{"formula": "Sn6SiO8", "sg": "P63mc", "case": "(11-20) surface, ending in 2 Sn over O", "xc": "r2SCAN", "displacement of surface tin atoms away from the middle of the slab [Å]": -0.10}
{"formula": "triclinic AgScCr₂O₈·2H₂O", "sg": "P1̄", "case": "(011̄) surface, top layer H, then a half-occupied layer of Ag and OH", "xc": "r2SCAN", "surface energy γ [J/m^2]": 0.27}
{"formula": "tetragonal SrPtIn₆", "sg": "P4/mmm", "case": "(100) surface, top layer 4 In, then SrPtIn₂", "xc": "r2SCAN", "work function φ [eV]": 4.25}
{"formula": "tetragonal BaCrF₄", "sg": "I4/mcm", "case": "(100) surface, top layer 2 F, then BaCr, from the bulk band edges", "xc": "r²SCAN+U", "valence band maximum below the vacuum level [eV]": 5.04}
{"formula": "Bi2Se3", "sg": "P21/m", "case": "(101) surface, ending in Bi2Se3 over Bi2Se3", "xc": "r²SCAN+rVV10", "occupied surface-state energy referenced to the valence band top [eV]": 0.13, "tensile surface stress τ averaged over in-plane directions [N/m]": -0.1}
{"formula": "orthorhombic LaFeO₃", "case": "(100) surface, top layer 2 O, then La", "xc": "r²SCAN+U", "occupied surface-state energy referenced to the valence band top [eV]": 0.14, "tensile surface stress τ averaged over in-plane directions [N/m]": 1.3}
{"formula": "diamond-cubic Ge", "case": "interstitial O adjacent to interstitial F", "xc": "HSE06", "complex binding energy for p-type limit, E_F = E_v (positive means attraction) [eV]": 0.56, "complex binding energy for E_F = E_v + E_g/2 (positive means attraction) [eV]": 0.43, "complex binding energy for n-type limit, E_F = E_c (positive means attraction) [eV]": 0.43, "complex binding energy for neutral defects (positive means attraction) [eV]": 0.43}
{"formula": "orthorhombic BaMoOF₄", "sg": "Pbcm", "case": "(001) surface, top layer O, then F, from the bulk band edges", "xc": "HSE06", "conduction band minimum below the vacuum level [eV]": 4.58}
{"formula": "CaCu2S2", "sg": "P-3m1", "case": "Cl on S's site", "xc": "HSE06", "(1+/0) donor level above the valence band [eV]": 2.40, "(1+/0) donor level below the conduction band [eV]": 0.02}
{"formula": "A15 Nb3Al", "sg": "Pm-3n", "case": "(100) surface, ending in half a plane of Nb over Nb2Al", "xc": "r2SCAN", "work function φ [eV]": 3.87}
{"formula": "α-P₃N₅", "sg": "C2/c", "case": "N vacancy, site 8f at 0.13 0.36 0.19, in equilibrium with the phases into which the crystal would decompose", "xc": "r²SCAN with HSE06 band edges", "remark": "further charges may be stable", "defect formation energy of the +1 charge state for E_F at the valence band edge [eV]": 0.41, "defect formation energy of the 0 charge state for E_F at the valence band edge [eV]": 2.24, "defect formation energy of the -1 charge state for E_F at the valence band edge [eV]": 4.78, "defect formation energy of the -2 charge state for E_F at the valence band edge [eV]": 8.94, "defect formation energy of the -3 charge state for E_F at the valence band edge [eV]": 14.05}
{"formula": "orthorhombic NdGeSi", "sg": "Imma", "case": "(011) surface, top layer Nd, then Si", "xc": "r2SCAN", "displacement of surface neodymium atoms away from the middle of the slab [Å]": -0.39}